First-principles data

With HSE06 hybrid DFT, we obtain for Cu on Ga's site near the interface of amorphous Al2O3 on amorphous InGa3Zn2O8 (0.4 Å into the amorphous InGa3Zn2O8 from interface 1, at a site bonded to 4 O) (remark: one site in one model; includes a wider rearrangement of the stack; not converged with the cell's size; its depth differs with its charge) an effective Hubbard correlation energy U of the defect at charge +2 of 1.14 eV and an effective Hubbard correlation energy U of the defect at charge +1 of -0.93 eV.
With r²SCAN ΔSCF on r²SCAN+rVV10 geometries, we obtain for a C atom (bonded to 3 H and C; one of 4 alike) of intact adsorbed SiH2(NEt2)2 on pristine molybdenum (110) substrate (adsorption density 0.65 nm⁻²) (remark: not checked against measurements; at best metastable, as a reacted form is lower) a core-level C 1s binding-energy shift (relative to C bonded to 3 H and C in gaseous SiH2(NEt2)2, after adding the adsorbate-free surface's work function) of -0.81 eV, an initial-state part of the C 1s shift (relative to C bonded to 3 H and C in gaseous SiH2(NEt2)2, after adding the adsorbate-free surface's work function) of 1.35 eV and a final-state (screening) part of the C 1s shift (relative to C bonded to 3 H and C in gaseous SiH2(NEt2)2, after adding the adsorbate-free surface's work function) of -2.16 eV.
With rev-vdW-DF2, we obtain for the band of the bend of OH bonded to Ga and In (the 3rd highest in wavenumber of 3 such; one mode per cell) at the reacting site after the step O-H* + MoO2Cl2 → O-MoO2Cl* + HCl on amorphous InGaZnO4 surface carrying 6.9 × 10¹⁴ OH/cm² (in-plane cell area of 1.2 nm²) (remark: such values missed their lab check in r2SCAN+rVV10; one small patch, and a learned potential made the glass; the product may have lower forms) a band position (harmonic approximation) of 646 cm⁻¹.
With PBEsol on r²SCAN+rVV10 geometries, we obtain for a shorted capacitor of monoclinic (P21/c) HfO2 (001) between Ru(0001) electrodes (8 cation planes thick, clamped to the polar phase's lattice, twofold axis a along the polar phase's long axis, hcp Ru strained to fit the film, abrupt single-domain model) (remark: not checked against measurements; the electrode is strained by up to 6.4%) an absolute value of the out-of-plane field Ez in the film of 0.0 MV/cm.
Calculations on gaseous Al(CH3C(O)O)Cl2 with ωB97X-D3(BJ) yield an electric dipole moment of 4.72 D.
Calculations on indium-site magnesium next to indium-site gallium (Mg_{In}–Ga_{In}) in bixbyite indium oxide (charge 0, spin 1/2, on the In site with 6 O at a mean 2.18 Å and the In site with 6 O at a mean 2.19 Å, about C1 symmetry, nucleus: In with 6 O at 2.18 to 2.20 Å, 3.78 Å from the atom with the most spin) with DD-PBE0 on HSE06 geometries (remark: a lower, rearranged state exists; the isotropic part lacks core polarization) yield a ¹¹⁵In isotropic hyperfine constant of -26.7 MHz and an axial component of the ¹¹⁵In hyperfine tensor, (A∥ − a_iso)/2 of -0.52 MHz.
Calculations on ZrCl4 adsorbed on Al-terminated D023-ZrAl3(110) with optB88-vdW//rev-vdW-DF2 (remark: the same calculation in rev-vdW-DF2 missed its lab check) yield an adsorption energy ΔE_ads (exothermic negative) of -2.44 eV and a formation energy E_f with respect to solid zirconium and gaseous HCl and H2 of -8.23 eV.
With r2SCAN meta-GGA, we obtain for Zn-substituted GaP (F-43m, 3.12% Zn occupancy on the Ga site, 7.7×10²⁰ cm⁻³) (periodically repeated neutral dopants, lattice constants fixed at the undoped r2SCAN values, no SOC) (remark: the same calculation in HSE06 missed its lab check) a m*h,opt of 0.462 m_0 and an intraband plasma frequency of 1.52 eV.
With optB86b-vdW on r²SCAN geometries, we obtain for chromium diffusion by exchange with a vacancy in dititanium nitride [P42/mnm] (replacing titanium, with a titanium-site vacancy as its partner) (remark: the same calculation in r2SCAN missed its lab check) an extrinsic diffusion activation energy (fixed vacancy concentration) of 2.35 eV.
With TASK on r²SCAN+rVV10 geometries, we obtain for a shorted Hf0.5Zr0.5O2-based FeCAP (Pca21 phase, (111) orientation) with Rh(111) electrodes (6 cation planes thick, ordered alloy, fcc Rh strained to fit the film, abrupt single-domain model, polarization counted from cubic fluorite, with 1/2 O removed and 1/2 N added for each outermost cation at its top interface, at the bottom electrode) (remark: the same calculation in r2SCAN+rVV10 missed its lab check; includes any change in the interface's bonding) an electron barrier change ΔΦn upon polarization switching (away from the electrode minus toward it) of -0.20 eV.
With RPBE//rev-vdW-DF2, we obtain for COOH* on Ir(211) at an EtCp precoverage of 1.6 nm⁻² (in-plane cell area 1.82 nm²) (remark: the same calculation in rev-vdW-DF2 missed its lab check on clean surfaces) a ΔEf (vs. H2O(g), CH4(g), H2(g)) of 1.41 eV.
Calculations on aluminum-site scandium next to aluminum-site lithium (Sc_{Al}–Li_{Al}) in wurtzite aluminum nitride [P63mc] (charge -1, spin 1/2, about Cs symmetry, nucleus: Al with 4 N at 1.85 to 1.91 Å, 1.85 Å from the atom with the most spin, mean of 2 alike) with HSE06 hybrid DFT (remark: the isotropic part lacks core polarization) yield a ²⁷Al principal hyperfine constant Aii (smallest in magnitude) of -23.3 MHz, a principal ²⁷Al hyperfine coupling of second-largest magnitude of -26.2 MHz and a largest-magnitude principal component of A(²⁷Al) of -26.8 MHz.
With ωB97X-D3(BJ), we obtain for the transition state of the gas-phase ligand exchange SnCl2 + Si(CH3)3(N(CH3)2) → Sn(N(CH3)2)Cl + SiCl(CH3)3 (on the singlet potential energy surface) a bond-forming Si···Cl distance of 2.25 Å and a Mayer bond order (MBO) of the Si–Cl bond being formed of 0.71.
Calculations on Ge (Fd-3m) with Cd on 3.12% of the Ge sites (1.4×10²¹ cm⁻³) (periodic array of neutral dopants, at the undoped r2SCAN lattice, no spin-orbit coupling, conduction band edge taken at L) with LAK on r²SCAN geometries (remark: not checked against measurements) yield a dopant-induced energy shift of the lowest-lying state split from the valence-band edge of -0.801 eV, a weight of the lowest split VBM level in the spectral function of 20 %, a dopant-induced energy shift of the second-lowest-lying state split from the valence-band edge of 0.467 eV and a SW of the 2nd-lowest VBM sublevel of 77 %.
Calculations on gallium-site lithium next to oxygen-site fluorine (Li_{Ga}–F_{O}) in monoclinic gallium oxide (charge +2, spin 3/2, on the Ga site with 4 O at a mean 1.84 Å and the O site with 4 Ga at a mean 2.01 Å, about Cs symmetry, nucleus: Ga with 6 O at 1.93 to 2.06 Å, 4.4 Å from the atom with the most spin, mean of 2 alike) with r²SCAN on HSE06 geometries (remark: the ground state is unsure; the isotropic part lacks core polarization; in a test radical the isotropic part was over 25% off the all-electron value) yield a Fermi contact term for ⁶⁹Ga of -19.3 MHz and a dipolar hyperfine coupling T(⁶⁹Ga) (A∥ = A_iso + 2T) of -0.22 MHz.
With r2SCAN meta-GGA, we obtain for an O atom (bonded to 2 Ga and 1 Zn; 2.74 Å from the defect) at an O vacancy (charge +2; the missing O was bonded to 2 Ga and 1 Zn; nearest metals Ga at 2.7 Å, Ga at 3.2 Å, Ga at 3.3 Å, Zn at 3.4 Å and Ga at 3.5 Å) in amorphous GaZnO_x (Ga/Zn = 1/1) (remark: such values missed their lab check; a learned potential made the glass; includes a lasting rearrangement of the glass) a C_Q (e²qQ/h) of ¹⁷O of 4.83 MHz and an asymmetry ηQ of the quadrupole coupling tensor of 0.47.
Calculations on In on Hf's site in HfO2 [Pca21] (charge -2, spin 1/2, about C1 symmetry, nucleus: O with 2 Hf at 2.03 Å and 1 In at 2.15 Å, 2.15 Å from the atom with the most spin) with HSE06 hybrid DFT (remark: this charge is never the stable one; the electron may be partly the host's own) yield a p contribution to the site's PAW-sphere spin magnetisation of 0.042 electrons.
Calculations on gallium-site copper (Cu_{Ga}) in wurtzite gallium nitride [P63mc] (neutral charge state, spin moment 2 μB, defect density 1×10²⁰ cm⁻³) with HSE06 (partly with r²SCAN force constants) + T-matrix and Boltzmann transport (remark: the same calculation in r2SCAN missed its lab check; leaves out scattering by the defect's spin or reorientation; rough, as its electronic state depends on the k-points) yield an average defect scattering rate of 1 THz phonons from mass contrast alone of 0.00034 ns⁻¹, an average defect scattering rate of 1.5 THz phonons from mass contrast alone of 0.0018 ns⁻¹, an average defect scattering rate of 2 THz phonons from mass contrast alone of 0.0059 ns⁻¹, an average defect scattering rate of 3 THz phonons from mass contrast alone of 0.036 ns⁻¹, an average defect scattering rate of 4 THz phonons from mass contrast alone of 0.18 ns⁻¹ and an average defect scattering rate of 6 THz phonons from mass contrast alone of 1.2 ns⁻¹.
Calculations on a hydrogen interstitial defect next to yttrium-site hafnium (H_{i}–Hf_{Y}) in C-type yttrium oxide (net charge +1, electron spin 1/2, host Y site with 6 bonds to O averaging 2.28 Å, symmetry close to C1) with r²SCAN on HSE06 geometries (remark: this charge is never the stable one) yield a combined contribution of all hydrogen atoms to the net spin magnetisation of 0.58 electrons, a combined contribution of all hafnium atoms to the net spin magnetisation of 0.00 electrons, a combined contribution of all oxygen atoms to the net spin magnetisation of 0.42 electrons and a combined contribution of all yttrium atoms to the net spin magnetisation of 0.00 electrons.
Calculations on a C atom (in CH3; bonded to 3 H, and to 3 Cu of the surface) of the adsorbed product of the step Pt(MeCp)Me3 → Pt(MeCp)Me2* + Me* on pristine copper (111) substrate (adsorption density 1.14 nm⁻²) with RPBE ΔSCF on r²SCAN+rVV10 geometries (remark: its lab check passed, but had no case like this; the product may have lower forms) yield a C 1s BE (vs. EF, one-point calibration to experiment) of 283.87 eV.
With RPBE//r²SCAN+rVV10, we obtain for the reaction Ga(acnac)2* + F* + Hacnac(g) → Ga(acnac)3* + HF(g) (acnac = 4-iminopent-2-en-2-olate) at a top Ga atom (originally bonded to 5 F) on GaF3(01-12) at its fivefold site (2.01 nm² cell) (remark: not checked against measurements; a state may be metastable) a ligand uptake energy (negative = exothermic) of 0.42 eV.
Calculations on the elementary step acac* + N2H4* -> Hacac* + NH2NH* on the Rh(100) surface (Hacac: acetylacetone (enol), acac: acetylacetonate) with optB88-vdW//rev-vdW-DF2 (remark: the same calculation in rev-vdW-DF2 missed its lab check; a lower minimum lies just before the saddle) yield an activation barrier with respect to the separately adsorbed reactants of 0.39 eV.
With transition-state theory with Eckart tunneling on PBE0-D3(BJ)//ωB97X-D3(BJ), we obtain for the gas-phase protolysis SiH(OCH3)3 + H2 → SiH2(OCH3)2 + CH3OH (remark: the same calculation in ωB97M-V missed its lab check on rates) a log₁₀ of the rate coefficient in cm³ molecule⁻¹ s⁻¹ at 100 °C in the high-pressure limit of -40.8, a log₁₀ of the rate coefficient in cm³ molecule⁻¹ s⁻¹ at 200 °C in the high-pressure limit of -34.9, a log₁₀ of the rate coefficient in cm³ molecule⁻¹ s⁻¹ at 300 °C in the high-pressure limit of -31.0 and a log₁₀ of the rate coefficient in cm³ molecule⁻¹ s⁻¹ at 400 °C in the high-pressure limit of -28.2.
With r²SCAN+rVV10 on rescaled rev-vdW-DF2 geometries, we obtain for Sc substituting for one Ru atom 3.9 Å beneath the stepped Ru(10-15) surface (remark: the same calculation in rev-vdW-DF2 missed its lab check on pure metals) a ΔE_sub (Sc from Sc(s), Ru to Ru(s)) of -0.56 eV.